Computed values

tetragonal Ag<sub>2</sub>MgGeSe<sub>4</sub> (I-4, tetragonal) by r2SCAN+rVV10 => minimum Ge–Se interatomic distance 2.37 angstrom, minimum Mg–Se interatomic distance 2.56 angstrom, minimum Ag–Se interatomic distance 2.62 angstrom
monoclinic chromium tetraphosphide (CrP<sub>4</sub>) (C2/c, monoclinic) by r²SCAN => first-neighbor distance r(P–P) 2.20 angstrom, minimum Cr–P interatomic distance 2.32 angstrom
orthorhombic TiSnO<sub>4</sub> (Cmmm, orthorhombic) by r²SCAN => minimum Ti–O interatomic distance 1.96 angstrom, minimum Sn–O interatomic distance 2.04 angstrom
cubic Ba<sub>6</sub>ZrO<sub>8</sub> (Fm-3m, cubic) by r²SCAN => minimum Zr–O interatomic distance 2.16 angstrom, minimum Ba–O interatomic distance 2.69 angstrom
monoclinic CrNbTe<sub>4</sub> (P2/m, monoclinic) by r2SCAN+rVV10 => minimum Cr–Te interatomic distance 2.72 angstrom, minimum Nb–Te interatomic distance 2.77 angstrom
monoclinic silicon ditelluride (SiTe<sub>2</sub>) (P2<sub>1</sub>/c, monoclinic) by r2SCAN+rVV10 => minimum Si–Te interatomic distance 2.52 angstrom
monoclinic Ti<sub>5</sub>NbO<sub>12</sub> (C2/m, monoclinic) by r²SCAN => minimum Ti–O interatomic distance 1.92 angstrom, minimum Nb–O interatomic distance 1.98 angstrom
tetragonal AgZn<sub>2</sub>AlS<sub>4</sub> (I-42m, tetragonal) by r²SCAN => minimum Al–S interatomic distance 2.26 angstrom, minimum Zn–S interatomic distance 2.35 angstrom, minimum Ag–S interatomic distance 2.52 angstrom
monoclinic Sr<sub>3</sub>P<sub>14</sub> (P2<sub>1</sub>/c, monoclinic) by r²SCAN => first-neighbor distance r(P–P) 2.15 angstrom, minimum Sr–P interatomic distance 3.16 angstrom
Y14ScIn (P4/mmm) by r²SCAN => minimum Y–Sc interatomic distance 3.50 angstrom, minimum Y–In interatomic distance 3.51 angstrom, first-neighbor distance r(Y–Y) 3.51 angstrom
pilsenite (Bi<sub>4</sub>Te<sub>3</sub>) by r2SCAN+rVV10 => first-neighbor distance r(Bi–Bi) 3.05 angstrom, minimum Bi–Te interatomic distance 3.08 angstrom
anti-CdI2-type silver subfluoride by r²SCAN => minimum Ag–F interatomic distance 2.46 angstrom
pyrochlore calcium pyrotantalate by r²SCAN => minimum Ta–O interatomic distance 1.97 angstrom, minimum Ca–O interatomic distance 2.26 angstrom
trigonal Nb<sub>3</sub>TeBr<sub>4</sub>Cl<sub>3</sub> (P3m1, trigonal) by r2SCAN+rVV10 => minimum Nb–Cl interatomic distance 2.43 angstrom, minimum Nb–Br interatomic distance 2.67 angstrom, minimum Nb–Te interatomic distance 2.69 angstrom
fresnoite (Ba<sub>2</sub>TiSi<sub>2</sub>O<sub>8</sub>) by r²SCAN => minimum Si–O interatomic distance 1.59 angstrom, minimum Ti–O interatomic distance 1.69 angstrom, minimum Ba–O interatomic distance 2.66 angstrom
parsonsite (Pb<sub>2</sub>UO<sub>2</sub>(PO<sub>4</sub>)<sub>2</sub>) by r²SCAN => minimum P–O interatomic distance 1.52 angstrom, minimum U–O interatomic distance 1.79 angstrom, minimum Pb–O interatomic distance 2.30 angstrom